Simulation summary

Ba2LaTaO6 (space group C2/m), substitutional Zr impurity at the La site (Zr_La) | r2SCAN with HSE06 band edges (remark: further charges may be stable) | (0/1+) thermodynamic transition level below the conduction band edge: 0.13 eV
SrNb2V2O11 (space group Cm), O vacancy, site 4b at 0.47 0.26 0.74 | DD-RSH-CAM (remark: further charges may be stable; By its imaginary polar vibration the perfect crystal would distort at 0 K, and these numbers are for the undistorted form) | (1+/2+) thermodynamic transition level below the conduction band edge: 1.76 eV
aluminum tetraoxycarbide (Al4CO4) (space group Cmc21), substitutional vanadium impurity at the Al site, site 4a at 0 0.4 0.08 | r2SCAN with HSE06 band edges | (1-/0) thermodynamic transition level below the conduction band edge: 0.09 eV
trigonal tellurium (space group P3121), Sb on a lattice site (Sb_Te) | hybrid DFT (HSE06) | (1-/0) thermodynamic transition level below the conduction band edge: 0.60 eV
Ba3Ca2Si2N6 (space group C2/c), Ba antisite on the Ca site (Ba_Ca) | r2SCAN with HSE06 band edges | (1-/0) thermodynamic transition level below the conduction band edge: 0.04 eV
Sc2WO6 (space group P42/mnm), W interstitial (W_i) | hybrid DFT (HSE06) (remark: further charges may be stable) | (0/1+) thermodynamic transition level below the conduction band edge: 0.68 eV
wurtzite-stannite Cu2CdGeS4 (space group Pmn21), Ge vacancy | hybrid DFT (HSE06) | (3-/2-) thermodynamic transition level below the conduction band edge: 0.02 eV
fergusonite lutetium tantalate (space group C2/c), substitutional Zr impurity at the Lu site (Zr_Lu) | hybrid DFT (HSE06) | (1-/0) thermodynamic transition level below the conduction band edge: 0.45 eV
Bi2Si3O9 (space group P63/m), Bi interstitial (Bi_i) | r2SCAN with HSE06 band edges (remark: further charges may be stable) | (2-/1-) thermodynamic transition level below the conduction band edge: 0.35 eV
xenotime yttrium phosphate, Y interstitial (Y_i) | r2SCAN with HSE06 band edges | (3-/1-) thermodynamic transition level below the conduction band edge: 1.77 eV
wolframite indium niobate, substitutional Cl impurity at the O site (Cl_O), site 4g at 0.24 0.12 0.6 | r2SCAN with HSE06 band edges | (0/1+) thermodynamic transition level below the conduction band edge: 0.79 eV
maricite-type AgMgVO4, Mg antisite on the Ag site (Mg_Ag) | r2SCAN with HSE06 band edges (remark: further charges may be stable) | (0/1+) thermodynamic transition level below the conduction band edge: 0.68 eV
Ba3(BO3)P (space group P63/mmc), O on P's site | r2SCAN with HSE06 band edges | (1-/0) thermodynamic transition level below the conduction band edge: 0.31 eV
Ba3Sc4O9 (space group R-3m), substitutional La impurity at the Ba site (La_Ba), site 6c at 0 0 0.42 | r2SCAN with HSE06 band edges | (1-/0) thermodynamic transition level below the conduction band edge: 0.19 eV
beta-K2SO4-type barium orthosilicate, substitutional Ni impurity at the Si site (Ni_Si) | r2SCAN with HSE06 band edges | (4-/3-) thermodynamic transition level below the conduction band edge: 0.28 eV
vanadium pentoxide (V2O5) (space group Cc), O interstitial (O_i) | r2SCAN with HSE06 band edges (remark: further charges may be stable) | (0/2+) thermodynamic transition level below the conduction band edge: 1.09 eV
Mg3WN4 (space group Pmn21), W antisite on the N site (W_N), site 2a at 0 0.83 0.14 | r2SCAN with HSE06 band edges (remark: further charges may be stable) | (3-/2-) thermodynamic transition level below the conduction band edge: 0.02 eV
SrCu2O4 (space group I41/a), substitutional Cl impurity at the O site (Cl_O) | r2SCAN with HSE06 band edges (remark: further charges may be stable) | (0/1+) thermodynamic transition level below the conduction band edge: 0.60 eV
NaAgZnF4 (space group Imma), Zn on Na's site | r2SCAN with HSE06 band edges (remark: further charges may be stable) | (1-/1+) thermodynamic transition level below the conduction band edge: 0.28 eV
dibismuth trimolybdenum dodecaoxide (Bi2Mo3O12) (space group P21/c), Mo interstitial (Mo_i) | r2SCAN with HSE06 band edges | (0/1+) thermodynamic transition level below the conduction band edge: 0.66 eV
lithium cyanamide (Li2CN2) (space group I4/mmm), substitutional vanadium impurity at the Li site | r2SCAN with HSE06 band edges | (2-/1-) thermodynamic transition level below the conduction band edge: 0.08 eV
Bi3InMo2O12 (space group C2/c), vacancy on the O sublattice (V_O), site 8f at 0.1 0.04 0.72 | DD-RSH-CAM (remark: further charges may be stable) | (0/2+) thermodynamic transition level below the conduction band edge: 1.16 eV
LiTaO3 (space group Pnma), Ni on Li's site | r2SCAN with HSE06 band edges (remark: further charges may be stable) | (0/1+) thermodynamic transition level below the conduction band edge: 0.20 eV
Sr2Bi2O2Se3 (space group C2/m), Se antisite on the O site (Se_O) | r2SCAN with HSE06 band edges (remark: further charges may be stable) | (2-/0) thermodynamic transition level below the conduction band edge: 0.18 eV